Crystal, Symmetry, Theory, Remark, net magnetization [μ_B/atom]
Be2Si5N8, "Pmn2_1, No. 31", DFT-r2SCAN, -, 0.00
SnNiAg2O4, "P2/m, No. 10", r²SCAN+U, -, 0.00
Tm4S3, "R-3m, No. 166", DFT-PBEsol, 4f moments left out, 0.00
MoTeSe, "R3m, No. 160", r²SCAN+rVV10, -, 0.00
Ga8Cu2Na, "I4/mmm, No. 139", DFT-r2SCAN, -, 0.00
SnGa2CdP4, "P-42m, No. 111", DFT-r2SCAN, -, 0.00
ZnSc8Ti9N18, C2/m, DFT-r2SCAN, -, 0.00
MgLuF5, "P2_1/c, No. 14", PBE0, -, 0.00